Simulation summary

According to rSCAN, Al6PAs5 (Pm) (-4.5% biaxial strain in the (001) plane) has a hole effective mass mh* harmonically averaged over directions of 0.294 m₀.
At the LDA level, GaBNP (P-6m2) shows a hole effective mass mh* harmonically averaged over directions of 0.215 m₀.
At the PBE level, Ga2B2N3As (Pmm2) shows a hole effective mass mh* harmonically averaged over directions of 1.173 m₀.
At the r2SCAN level, ZrHfO4 (Pc) shows a hole effective mass mh* harmonically averaged over directions of 1.910 m₀.
According to PBE+D3(BJ), MgZnO2 (P-4m2) (-1.6% biaxial strain in the (110) plane) has a hole effective mass mh* harmonically averaged over directions of 0.804 m₀, an energy relative to the unstrained structure of 2.141 meV per atom and an average in-plane stress (σxx + σyy)/2 (tensile > 0) of -1.738 GPa.
According to TPSS, In2S2Te (I41md) has a hole effective mass mh* harmonically averaged over directions of 2.345 m₀.
At the PBE level, InScN2 (P-4m2) shows a hole effective mass mh* harmonically averaged over directions of 1.157 m₀, a shear modulus (VRH average) of 42.97 GPa, an E_Hill of 115.8 GPa, an elastic tensor component C11 of 210.2 GPa and an elastic tensor component C12 of 65.25 GPa.
According to r2SCAN, cubic double perovskite BiNaCs2I6 (remark: doubtful) has a hole effective mass mh* harmonically averaged over directions of 1.011 m₀.
At the PBE level, scheelite NbLaO4 (+1% biaxial strain in the (001) plane) (remark: doubtful) shows a hole effective mass mh* harmonically averaged over directions of 2.371 m₀.
At the PBEsol level, GaHf2NbO8 (I-4) (remark: doubtful) shows a hole effective mass mh* harmonically averaged over directions of 1.274 m₀.
At the rev-vdW-DF2 level, Zn3SeTe2 (I-4m2) (-1.2% uniaxial strain along [001]) shows a hole effective mass mh* harmonically averaged over directions of 0.183 m₀.
At the PBEsol level, SnZrSr2O6 (P4/m) (+1% biaxial strain in the (001) plane) shows a hole effective mass mh* harmonically averaged over directions of 1.161 m₀, an energy relative to the unstrained structure of 2.311 meV per atom and an average in-plane stress (σxx + σyy)/2 (tensile > 0) of 2.858 GPa.